DFT results

With r2SCAN+rVV10, we obtain for a free-standing (110) slab of monoclinic (P21/c) HfO₂ with 8 cation layers (uncovered surfaces, 1×2 periodic cell) (remark: this method missed its lab check) a surface relaxation of the metal-layer spacing d_1,2 compared with the bulk crystal (first layer outermost, mean of both surfaces) of -16.5 %, a surface relaxation of the metal-layer spacing d_2,3 compared with the bulk crystal (first layer outermost, mean of both surfaces) of 7.3 %, a surface relaxation of the metal-layer spacing d_3,4 compared with the bulk crystal (first layer outermost, mean of both surfaces) of -5.1 % and a surface relaxation of the metal-layer spacing d_4,5 compared with the bulk crystal (first layer outermost, mean of both surfaces) of 2.9 %.
Calculations on the reaction O-[C4H12NSi]* + Hf(NMe2)4 → O-Hf(NMe2)3* + [C4H12NSi]NMe2 (Hf(NMe2)4 = tetrakis(dimethylamido)hafnium) at a full inhibitor layer of bis(dimethylamino)dimethylsilane (bound by SiMe2(NMe2)2 + H* → SiC4H12N* + C2H7N; 2.1 per nm²), less one molecule per cell, on amorphous SiO₂ surface bearing 4.1 OH groups per nm² (simulation cell cross-section 1.45 nm²) with rev-vdW-DF2//r2SCAN+rVV10 (remark: not checked against measurements; one patch of a glass that a learned potential made; the reference layer relaxed to a lower form; the slab has a lower form) yield an E_TS − E(separated reactants) of 0.93 eV, an activation barrier relative to the adsorbed state of 1.60 eV, a final-state energy with products adsorbed, relative to reactants at infinite separation of -0.62 eV and an energy of the separated products relative to the separated reactants of -0.29 eV.
Calculations on tungsten atom replacing zirconium in a free-standing 1T-ZrS₂ monolayer with r2SCAN+rVV10 with spin–orbit coupling (remark: such values missed their lab check) yield a transition level ε(0/-) measured from the VBM of 1.16 eV, a transition level ε(0/-) measured down from the CBM of 0.33 eV and an absolute (0/-1) transition level (vacuum level = 0) of -5.60 eV.
Calculations on Os_Zr in monoclinic zirconium oxide in No. 14 (spin state with total moment 1 μB for defect charge +3 and 2 μB for defect charge +2) with r2SCAN + one-dimensional multiphonon theory with HSE06 coupling (remark: the host also self-traps holes; other routes probably dominate; the repulsion is overstated; such values missed their lab check badly, and real capture can be far faster) yield a direct nonradiative multiphonon hole capture cross section at room temperature, initial charge state +2 of 6.9e-23 cm².
Calculations on the Σ11 (110) twist grain boundary in bcc W with RPBE (remark: not checked against measurements) yield a work of separation per unit area of 4.90 J/m².
With a collision-limit estimate on r2SCAN-D4//PBE0-D3(BJ), we obtain for the gas-phase reaction ZrCl3(OEt) → ZrCl3 + OEt (remark: not checked against measurements) an upper-limit estimate of log10(k_∞ / s⁻¹) at T = 200 °C of -32.6, an upper-limit estimate of log10(k_∞ / s⁻¹) at T = 300 °C of -23.6 and an upper-limit estimate of log10(k_∞ / s⁻¹) at T = 400 °C of -17.2.
With DFT-r2SCAN, we obtain for a regular As-As bond with added 2 H near the interface of Al2O3 on As-terminated In0.5Ga0.5As(001) (interface 1 (Al₂O₃ on the upper As-terminated In₀.₅Ga₀.₅As(001) face), 1.2 Å into the In₀.₅Ga₀.₅As) (remark: one site in one model; includes a wider rearrangement of the stack; not checked against measurements) an energy of reaction for passivation, with the atomic chemical potential fixed by H₂ molecules and E_F at the centre of the In₀.₅Ga₀.₅As band gap (negative if energy is released) of 0.14 eV.
Calculations on a surface Al atom (bonded to 5 O; 1.4 Å below the adsorbate-free surface's top heavy atom) beside intact adsorbed MoF6 on hydroxylated α-Al2O3(0001), with 15.3 bridging OH per nm² (coverage 0.73 per nm²) with HSE06 ΔSCF on r2SCAN+rVV10 geometries (remark: its lab check passed, but had no case like this; a bond of the surface opens) yield an E_B(Al 2p3/2) − E_B(substrate Al 2p3/2) of 0.51 eV.
Calculations on an O vacancy near the interface of amorphous La2O3 on amorphous HfO2 (3.5 Å into the amorphous La2O3 from interface 2, at a site bonded to 4 La) with DFT-HSE06 (remark: one site in one model; this method missed its lab check) yield an isotropic part of the 139La hyperfine tensor at the atom with the largest spin, charge state +1 of 549.9 MHz.
Calculations on the reaction SF₂Br(g) → SFBr(g) + F(g) with CCSD(T)//ωB97X-D3(BJ) (remark: not checked against measurements) yield a bond dissociation energy (BDE) at 0 K of 1.96 eV.
Calculations on the reaction of adsorbed HI with adsorbed O to give adsorbed OH and adsorbed I on the (111) surface of NiSi terminated by both Ni and Si with RPBE//rev-vdW-DF2 yield an E_TS − E_IS, with the reactants adsorbed separately as the initial state of 0.16 eV.
With LAK on r2SCAN geometries, we obtain for an In atom (bonded to 5 O; 3.65 Å from the defect) at interstitial H (charge +1; as a hydroxyl; nearest metals Zn at 2.7 Å, In at 2.7 Å, In at 2.9 Å, Zn at 3.0 Å and In at 3.2 Å) in amorphous indium zinc oxide with an atomic In:Zn ratio of 2:1 (remark: such values missed their lab check, which had only other elements; a learned potential made the glass) a ¹¹⁵In C_Q of 205 MHz.